DFT results

Task: estimate the optB88-vdW//rev-vdW-DF2 result for the dissociation of Al(iPr-AMD)(C₂H₅)₂* into Al(C₂H₅)₂* and iPr-AMD* on the Al/Co-terminated CoAl(110) surface (iPr-amd: N,N'-diisopropylacetamidinate) (remark: this method puts whole depositions too far uphill).
Answer: reaction energy (each species adsorbed separately) -0.30 eV

Task: estimate the optB88-vdW//rev-vdW-DF2 result for CH₃C(C)CHC(C)CH₃* → CH₃C(C)CHC(C)CH₂* + H* on Ru(0001) (remark: not checked against measurements).
Answer: reaction energy (each species adsorbed separately) 0.22 eV

Task: estimate the r2SCAN+rVV10//rev-vdW-DF2 result for the ring-opening step cyclo[C(CHC)CHCHCHCH]* -> CHCHCHCHCCHC* on the Ni(111) surface (remark: not checked against measurements).
Answer: reaction energy (each species adsorbed separately) 0.55 eV

Task: estimate the rev-vdW-DF2 result for the reaction HCO* → CO* + H* on Co(0001) (remark: not checked against measurements).
Answer: reaction energy (each species adsorbed separately) -1.08 eV

Task: estimate the rev-vdW-DF2//r2SCAN+rVV10 result for the reaction O-H* + Ru(EtCp)2 → O-Ru(EtCp)* + EtCpH (Ru(EtCp)2 = bis(ethylcyclopentadienyl)ruthenium) at a full inhibitor layer of butyltrihydroxysilane (bound by Si(nBu)(OH)3 + H* → SiC4H11O2* + H2O; 2.8 per nm²), less one molecule per cell, on amorphous SiO₂ surface with an OH density of 4.1 nm⁻² (slab cell with a surface area of 1.45 nm²) (remark: not checked against measurements; one patch of a glass that a learned potential made; the separated products may be too high; the slab has a lower form).
Answer: reaction energy (from the separated reactants to the separated products) 1.45 eV

Task: estimate the ωB97M-V//r2SCAN+rVV10 result for the reaction OH* + CF3COOH → O2CCF3* + H2O (surface group's replacement) on hydroxylated wurtzite ZnO(0001) (5.6 bridging OH nm⁻²) (lateral cell area of 1.08 nm²) (remark: not checked against measurements; the polar slab has an unscreened field).
Answer: reaction energy (from the separated reactants to the separated products, at the best site found) -1.40 eV

Task: estimate the RPBE//rev-vdW-DF2 result for the reaction SiH3SiH2* → SiH3* + SiH2* on Si/Ti-terminated C54-TiSi2(131) (axes a < b < c) (remark: not checked against measurements; an adsorbate has partly split).
Answer: reaction energy (each species adsorbed separately) -0.81 eV

Task: estimate the RPBE//rev-vdW-DF2 result for SiH₂N(C(CH₃)(NCH₃))(CH₃)* → Me-amd* + SiH₂* on the Co/Si-terminated CoSi(100) surface (Me-amd: N,N'-dimethylacetamidinate) (remark: not checked against measurements).
Answer: reaction energy (each species adsorbed separately) -0.29 eV

Task: estimate the optB88-vdW//rev-vdW-DF2 result for the conversion of adsorbed Mo(NH₂)F₄ to adsorbed Mo(HF)(NH)F₃ on Mo/N-terminated β-Mo₂N(001) (remark: this method puts whole depositions too far uphill).
Answer: reaction energy (each species adsorbed separately) 1.14 eV

Q: What does r2SCAN+rVV10 give for the reaction [C2H3O2]* + AlMe3 → Me* + [C2H3O2]AlMe2* (AlMe3 = trimethylaluminium) at a full inhibitor layer of acetic acid (bound by AcOH + OH* → C2H3O2* + H2O; 5.4 per nm²), less one molecule per cell, on amorphous Al2O3 with 7.2 OH per nm² (1.11 nm² cell) (remark: not checked against measurements; a chelated product may be lower; one patch of a glass that a learned potential made; other bonds change too; the reference layer relaxed to a lower form; the slab has a lower form)?
A: The reaction energy (from the separated reactants to the adsorbed products) is -0.40 eV.

Q: What does r2SCAN+rVV10//rev-vdW-DF2 give for splitting of Mo(CH₃)Cl₃* into co-products MoCl₃* and CH₃* on the (111) face of molybdenum (remark: this method puts whole depositions too far uphill)?
A: The reaction energy (each species adsorbed separately) is -0.56 eV.

Q: What does r2SCAN+rVV10 give for the reaction [C2H4]H* + RuO4 → [C2H4]ORuO2(OH)* at a full inhibitor layer of iodoethane (bound by EtI → C2H5* + I*; 2.7 per nm²) on bare Cu(111) (1.48 nm² cell) (remark: not checked against measurements)?
A: The reaction energy (from the separated reactants to the adsorbed products) is -3.24 eV.

Q: What does rev-vdW-DF2 give for the surface step AlH₃Br* + TaBr₄* → TaHBr₄* + AlH₂Br* on the aluminum-terminated (110) face of Al₃Ta (remark: this method puts whole depositions too far uphill)?
A: The reaction energy (each species adsorbed separately) is 0.12 eV.

Task: estimate the r2SCAN on r2SCAN+rVV10 geometries result for the reaction Si-CH3 + HBr → Si-Br + CH4 of one molecule with one Si-CH3 bond in amorphous SiCN:H dielectric whose H atomic fraction is 39% (represented by Si₃₆N₂₂C₂₈H₅₄) (lowest obtained in a survey of bonds of the same type) (remark: the same calculation in r2SCAN+rVV10 missed its lab check on reaction energies; the glass is a bond-switching model).
Answer: reaction energy (from the free gas and the empty glass, with the by-product removed to the gas, negative if favourable) -1.33 eV

Q: What does ωB97M-V//r2SCAN+rVV10 give for the reaction Ru(chd)(CO)3 → Ru(chd)(CO)2* + CO (Ru(chd)(CO)3 = tricarbonyl(1,3-cyclohexadiene)ruthenium) on OH/NH-covered β-Si₃N₄(0001), with 6.0 OH nm⁻² and 6.0 NH nm⁻² (slab cell with a surface area of 1.50 nm²) (remark: not checked against measurements; the slab has a lower form)?
A: The reaction energy (from the separated reactants to the adsorbed products) is 0.44 eV, the reaction energy (from the separated reactants to the separated products) is 0.59 eV and the desorption energy of the gaseous product is 0.16 eV.

Q: What does r2SCAN+rVV10//rev-vdW-DF2 give for the reaction SiI4* → SiI3* + I* on Si-terminated TaSi2(10-12) (remark: not checked against measurements; the surface itself rearranges)?
A: The reaction energy (each species adsorbed separately) is -1.74 eV.